| formula | symmetry | functional | result |
|---|---|---|---|
| Li3VO4·8H2O | P1, triclinic | r2SCAN+rVV10 | electron effective mass 24.00 m_e |
| Cu2CoCl4 | I-42m | r2SCAN+U shifted to the HSE06 gap | E_onset (direct absorption, α = 1/μm) 3.12 eV; calculated absorption onset relative to the band gap 0.07 eV; E_onset (direct absorption, α = 10/μm) 3.18 eV; direct optical absorption coefficient α at λ = 589 nm 0.00 per μm; theoretical maximum power conversion efficiency of a 0.5 μm thick solar cell from direct absorption 3.3 % |
| Ba4EuPt3O12 | C2/m, monoclinic | r2SCAN | magnetization M 0.25 μB per atom |
| Ca7H12Cl2 | P-6, hexagonal | r2SCAN | shear elastic modulus 37.2 GPa; modulus of elasticity 89.2 GPa; Poisson ratio (ν) 0.20; crystal density 2.20 g cm⁻³; K 49.2 GPa; universal anisotropy 0.01 |
| Na2TlYF8 | Pmmm, orthorhombic | r2SCAN | average Bader volume of Na 7.9 Å3; average Bader volume of Tl 14.3 Å3; average Bader volume of Y 11.9 Å3; average Bader volume of F 14.1 Å3 |
| La2Ag3ZnIn4 | P-4m2, tetragonal | r2SCAN | lightness (L*) 76; colour parameter a* 5; b* value 5; CIE 1976 a,b chroma 7 |
| LaYGeSe | R3m, rhombohedral | r2SCAN+rVV10 | Im ε_inter at ħω = 3 eV 8.9; Im ε_inter at ħω = 5 eV 7.4 |
| Sc4ON | Imma, orthorhombic | r2SCAN | Bader partial charge averaged over O sites -1.61 e; Bader partial charge averaged over N sites -2.15 e |
| KNbS3 | P2_1/m, monoclinic | r2SCAN+rVV10 | electron DOS mass mde 1.5 m_e; effective density of states for electrons at T = 300 K 4.5e+19 cm⁻³; energy of the next conduction band above the lowest one 1.11 eV; hole effective mass 0.82 m_e; hole DOS effective mass 1.7 m_e; Nv at 300 K 5.3e+19 cm⁻³ |
| NbMnRu2 | Fm-3m | r2SCAN | Nb 4d PDOS at EF (states/eV/Nb atom) 0.69; Mn 3d PDOS at EF (states/eV/Mn atom) 0.37; Ru 4d PDOS at EF (states/eV/Ru atom) 0.75 |
| Pd2MnAl | P4/mmm, tetragonal | r2SCAN | Im ε_inter at ħω = 0.5 eV 50; Im ε_inter at ħω = 0.75 eV 40; Im ε_inter at ħω = 1 eV 25; Im ε_inter at ħω = 1.25 eV 16; Im ε_inter at ħω = 1.5 eV 12; Im ε_inter at ħω = 2 eV 12 |
| K2Np2VS6 | C2/m | r2SCAN+rVV10 | effective mass of holes in the b direction 6.8 m_e; valence-band hole effective mass at an angle of 5° to a 8.1 m_e; hole effective mass at 5° from the normal to the ab plane 16 m_e |
| Y4MgRh5 | P4/mmm | r2SCAN | minimum Mg–Rh interatomic distance 2.80 angstrom; minimum Y–Rh interatomic distance 2.90 angstrom |
| MnNi4Zn7 | P-1, triclinic | r2SCAN | volume 12.4 A^3/atom |
| CaAcAl3O7 | P2_1, monoclinic | r2SCAN | O 2p orbital occupancy per atom 5.2; oxygen 2p band centre (filled states only, valence band top at zero) -1.86 eV |
| Ca3Co4Si4 | I-43m, cubic | r2SCAN | B0 113 GPa |